Computed values

DFT-r2SCAN gives tin substituting for magnesium in Mg2NiPd in P4/mmm (substitution level 1/16) a lattice constant a of 4.240 Å, a lattice constant c of 3.307 Å, a mean distance from the doped site to its 12 nearest neighbours of 2.795 Å and a change in volume per atom of 0.786 %.
DFT-r2SCAN gives calcium substituting for magnesium in MgRhSb in F-43m (substitution level 1/8) a lattice constant a of 6.243 Å, a mean distance from the doped site to its 4 nearest neighbours of 2.784 Å and a change in volume per atom of 2.028 %.
WC gives the (010) surface of As2La3P in Immm (12.1 Å slab) (remark: doubtful: it includes the strain energy of another functional's geometry) a surface energy of 0.71 J/m².
PET-MAD-S 1.6 (machine-learned potential) gives a neutral niobium-on-titanium antisite (site 1 of 3) in NbO8Ti3 in Pmm2 (24-atom simulation cell, with respect to the elemental phases) a formation energy of 2.35 eV.
DFT-PBEsol predicts that antimony substituting for tellurium (4-fold site) in AlCsTe2 in C2 (substitution level 1/16) has a substitution energy of 1.77 eV.
DFT-HSE06 predicts that a neutral magnesium-on-indium antisite (next to 3 Ca and 6 Mg) in CaInMg in P31m (27-atom simulation cell, with respect to the elemental phases) (remark: doubtful: it includes the strain energy of another functional's geometry) has a formation energy of 1.04 eV.
LDA+SOC gives the (111) surface of fluorite-type N2U (15.1 Å slab) an electron affinity of 5.01 eV.
LAK predicts that F6Ge2Pb in C2/m has a computed widest gap near the Fermi level of 3.573 eV and a computed gap between filled and empty levels of 3.573 eV.
SOGGA gives N4TiVZr in Cmc21 a density of states within about 0.4 eV of the Fermi level of 0.318 states/eV per atom.
vdW-DF2 gives silicon substituting for aluminum in AlCuPt2 in P4/mmm (substitution level 1/8) a density of states within about 0.4 eV of the Fermi level of 0.215 states/eV per atom.
DFT-r2SCAN predicts that phosphorus substituting for sulfur in ordered Mg0.25Cd0.5Hg0.25S in I-42m (substitution level 1/16) has a lattice constant a of 5.784 Å, a lattice constant c of 11.88 Å, a mean distance from the doped site to its 4 nearest neighbours of 2.508 Å and a change in volume per atom of 0.131 %.
DFT-r2SCAN predicts that the (110) surface of O3PtSr in Cmcm (12.2 Å slab) has a surface energy of 1.58 J/m².
r2SCAN+SOC gives the (010) surface of S5Sc6Se in C2/m (16.5 Å slab) a work function of 2.78 eV.
BEEF-vdW gives a two-dimensional (2D) nanosheet of BrPoRh in C2/m (2 monolayers) an electron affinity of 4.39 eV.
DFT-PBEsol gives a neutral indium vacancy in InO4Rb2Tl in P2/m (32-atom simulation cell, with respect to the elemental phases) a formation energy of 8.35 eV.
DFT-r2SCAN gives the (010) surface of BrMnSbSe2 in Pnma (7.9 Å slab) (remark: not the ground state) a net magnetic moment of 1.00 μB per atom.